Simulation summary

Task: estimate the rev-vdW-DF2//r²SCAN+rVV10 result for the etch step (*Ge)GeI3 → *GeI + GeI2(g) (GeI2 leaving; once the site has reacted with 2 HI) on (111) surface of germanium with one H atop every top-layer Ge atom (simulation cell with a 1.25 nm² cross-section parallel to the surface) (remark: r2SCAN+rVV10 missed its lab check on barriers; the saddle may be that of another motion).
Answer: activation energy Ea 0.41 eV, Ea,rev (from an intermediate) 0.41 eV and overall barrier height with desorption, max(Ej − Ei) for state j after state i 0.63 eV

Q: What does RPBE//r²SCAN+rVV10 give for the reaction O-H* + SiMe3(NMe2) → O-SiMe3* + HNMe2 (first ligand exchange) on amorphous SiO2 surface bearing 4.1 OH groups per nm² (cell cross-section 1.45 nm² parallel to the surface) (remark: r2SCAN+rVV10 missed its lab check on barriers; a barrierless path may exist; a higher saddle may lie on the way; one patch of a glass that a learned potential made; the saddle covers only a later part of the step)?
A: The ΔE‡ (largest minimum-to-saddle-point energy rise) is 0.89 eV.

Q: What does HSE06-D3(BJ)//r²SCAN+rVV10 give for the reaction Al-N-H* + SiH2Cl2 → Al-N-SiH2Cl* + HCl (next cycle's ligand exchange; following N-H* + AlMe3 → N-AlMe2* + CH4 and then N-AlMe2* + NH3 → N-AlMe(NH2)* + CH4 and then N-AlMe(NH2)* + NH3 → N-Al(NH2)2* + CH4; the grafted Al is bonded to one N and two NH2 of the surface) on NH2/NH-terminated β-Si3N4(0001) (6.0 and 6.0 nm⁻², respectively) (calculated in a cell of 1.50 square nanometers) (remark: r2SCAN+rVV10 missed its lab check on barriers)?
A: The Ea (from the adsorbed state) is 0.48 eV, the transition state energy ETS referenced to the non-interacting reactants is -1.00 eV, the activation barrier for the reverse reaction, starting from the adsorbed products is 0.04 eV and the overall kinetic barrier (largest E_later − E_earlier over all pairs of states, counting desorption) is 1.29 eV.

Task: estimate the RPBE//r²SCAN+rVV10 result for the reaction O-H* + Cu(hfac)2 → O-Cu(hfac)* + Hhfac (first ligand exchange) on hydroxylated monoclinic HfO2(-111), with 2.3 terminal OH and 2.3 bridging OH per nm² (1.31 nm² cell) (remark: r2SCAN+rVV10 missed its lab check on barriers; a higher saddle may lie on the way; a lower path may exist).
Answer: activation barrier from the adsorbed state 0.70 eV, relative energy of the transition state (zero = separated reactants) 1.53 eV, reverse reaction barrier measured from an intermediate 0.54 eV and overall kinetic barrier for reaction and desorption (largest cumulative climb between any state and a later one) 1.53 eV

Task: estimate the r²SCAN+rVV10 result for the reaction BCl3(g) → BCl2* + Cl* (dissociative adsorption; BCl2 goes to the Ge atom and Cl to the Sn atom) at the two atoms of one dimer (bare Ge and bare Sn) on otherwise H-covered Ge(001)-2×1 (2.56 nm² cell) (remark: this method missed its lab check on barriers; no saddle was found).
Answer: reaction barrier referenced to the starting point of the path 0.00 eV

Task: estimate the RPBE//r²SCAN+rVV10 result for the reaction Si-H* + AlCl3 → Si-Cl* + AlHCl2 (ligand's swap with surface hydrogen) on Si(100)-(2×1):H (one H per dimer atom) (calculated in a cell of 1.18 square nanometers) (remark: not checked against measurements).
Answer: Ea (from the adsorbed state) 0.86 eV, transition state energy ETS referenced to the non-interacting reactants 0.98 eV, activation barrier for the reverse reaction, starting from the adsorbed products 0.22 eV and overall kinetic barrier (largest E_later − E_earlier over all pairs of states, counting desorption) 0.98 eV

Task: estimate the HSE06-D3(BJ)//r²SCAN+rVV10 result for the reaction AsH2C(CH3)3(g) → AsHC(CH3)3* + H* (dissociative adsorption) at the two atoms of one dimer (bare As and bare As) on bare (001) face of GaAs with the β-type centered (4×4) reconstruction (central member of a block of dimers, supercell area 1.28 nm²) (remark: r2SCAN+rVV10 missed its lab check on barriers).
Answer: activation barrier from the adsorbed state 1.77 eV, relative energy of the transition state (zero = separated reactants) 1.05 eV and overall energy barrier (largest rise from any state to a later one) 1.77 eV

Task: estimate the r²SCAN+rVV10 result for the ligand transfer O* + COCl2 → O-COCl* + Cl*, which hands Cl to a top Al atom (originally bonded to 3 O) on bare amorphous Al2O3 (1.11 nm² cell) (remark: not checked against measurements; a higher saddle may lie on the way; one patch of a glass that a learned potential made; the ligand ends on another atom; the saddle covers only a later part of the step).
Answer: intrinsic activation energy (relative to the adsorbed reactant) 0.52 eV and apparent activation barrier relative to the separated reactants -1.04 eV

Q: What does ωB97M-V//r²SCAN+rVV10 give for the reaction O-GaEt2* + N2O → O-GaEt(OEt)* + N2 (oxidant's insertion; following O-H* + GaEt3 → O-GaEt2* + C2H6; the grafted Ga is bonded to one O and one OH of the surface) on hydroxylated β-Ga2O3(010) surface (5.8 terminal OH nm⁻², 5.8 bridging OH nm⁻²) (cell cross-section 1.37 nm² parallel to the surface) (remark: not checked against measurements)?
A: The activation barrier from the adsorbed state is 2.49 eV, the relative energy of the transition state (zero = separated reactants) is 2.07 eV, the Ea,rev (from adsorbed products) is 6.03 eV and the overall kinetic barrier for reaction and desorption (largest cumulative climb between any state and a later one) is 2.49 eV.

Q: What does RPBE//r²SCAN+rVV10 give for the reaction O-H* + AlCl3 → O-AlCl2* + HCl (first ligand exchange) on hydroxylated ZrO2(-111) of the monoclinic phase, with 2.3 terminal and 2.3 bridging OH groups and 2.3 H2O per nm² (calculated in a cell of 1.33 square nanometers) (remark: r2SCAN+rVV10 missed its lab check on barriers; a higher saddle may lie on the way; other bonds change too)?
A: The Ea (from the adsorbed state) is 1.07 eV, the transition state energy ETS referenced to the non-interacting reactants is -0.56 eV, the activation barrier for the reverse reaction, starting from the adsorbed products is 0.52 eV and the overall kinetic barrier (largest E_later − E_earlier over all pairs of states, counting desorption) is 1.07 eV.

Q: What does HSE06-D3(BJ)//r²SCAN+rVV10 give for the ligand transfer F* + GeCl4 → Cl* + GeFCl3, which hands Cl to a top Sn atom (originally bonded to 6 F) on SnF4(001) (simulation cell with a 1.65 nm² cross-section parallel to the surface) (remark: r2SCAN+rVV10 missed its lab check on barriers)?
A: The intrinsic activation energy (relative to the adsorbed reactant) is 1.01 eV, the apparent activation barrier relative to the separated reactants is 0.66 eV, the reverse activation barrier relative to the adsorbed products is 1.38 eV and the overall barrier height with desorption, max(Ej − Ei) for state j after state i is 1.01 eV.

Q: What does HSE06-D3(BJ)//r²SCAN+rVV10 with a ωB97M-V cluster correction give for the etch step (*GeH)(*Si)2Si(OH) + HF(g) + H2O(g) → (*GeH)(*Si)SiF(OH) + *SiH + H2O(g) (HF breaking the Si-Si back bond, with H2O as the proton's relay) on Si0.5Ge0.5(100), with OH on each dimer's Si and H on its Ge, on alternate sides of the row (at the Si that starts bonded to O at 1.66, Si at 2.35, Si at 2.36 and Ge at 2.47 Å, whose 2.35 Å bond breaks, 1.22 nm² cell) (remark: r2SCAN+rVV10 missed its lab check on barriers; one random arrangement of the alloy; other bonds change too)?
A: The energy barrier from the adsorbed reactants to the transition state is 1.75 eV, the transition state energy ETS referenced to the free reactants is 0.55 eV, the Ea,rev (from adsorbed products) is 1.86 eV and the overall barrier height (greatest energy of any state above any preceding one, desorption steps included) is 1.75 eV.

Q: What does r²SCAN+rVV10 give for the etch step (*C)3CH + HF(g) → (*C)3CF + H2(g) (HF replacing H) on diamond(111), with one H on each top C atom (0.88 nm² cell) (remark: this method missed its lab check on barriers)?
A: The energy barrier from the adsorbed reactants to the transition state is 3.48 eV, the transition state energy ETS referenced to the free reactants is 3.35 eV, the Ea,rev (from adsorbed products) is 2.78 eV and the overall barrier height (greatest energy of any state above any preceding one, desorption steps included) is 3.48 eV.